Computed values

compound & symmetry & system & functional & remark & mean electron effective mass [electron masses] & experimental value \\
\hline
K$_{3}$TeF & Pm$\bar{3}$m & (001) plane strained biaxially by +2.4% & PBE & - & 0.28 & - \\
BaTiO3 & Amm2 & - & GLLB-SC & - & 0.88 & BaTiO3 (phase not stated): electron mass 10 m_e (smallest effective mass, slightly oxygen-deficient) \\
K2NaGaP2 & Ibam & - & PBE+D4 & - & 0.17 & - \\
WMoTe$_{4}$ & P$\bar{6}$m2 & (0001) plane strained biaxially by -1.5% & GLLB-SC & - & 0.42 & - \\
Mg$_{2}$CdZn$_{5}$O$_{8}$ & Cm & (001) plane strained biaxially by +1% & LDA & - & 0.20 & - \\
InGa3N4 & Amm2 & - & GLLB-SC & - & 0.12 & - \\
ScZn$_{2}$Se$_{3}$F & P$\bar{6}$m2 & - & PBEsol & - & 0.40 & - \\
wurtzite BP & P63mc & - & WC & - & 0.35 & BP (zincblende, F-43m): electron mass 0.67 m_e (300 K) \\
PbZnS$_{2}$ & P3m1 & - & LDA & - & 0.38 & - \\
MgCd$_{2}$Se$_{3}$ & P2$_{1}$ & uniaxial strain ∥ [010]: +1% & vdW-DF & - & 0.13 & - \\
Sr2CP2Cl2 & C2/m & - & LDA & - & 1.94 & - \\
Sr$_{2}$ZrTiO$_{6}$ & I4/m & uniaxial strain ∥ [110]: -0.75% & PBEsol & doubtful & 0.76 & - \\
Mo$_{4}$S$_{5}$Se$_{3}$ & P3m1 & (0001) plane strained biaxially by +1.2% & SCAN & - & 0.82 & - \\
B$_{6}$N$_{5}$P & Cm & - & PBE & - & 0.45 & - \\
MnI2 & C2/m & -1.6% uniaxial strain along [010] & LDA & doubtful & 1.08 & - \\
CdTe & - & - & PBEsol & - & 0.05 & electron mass 0.1 m_e (zincblende, 300 K) \\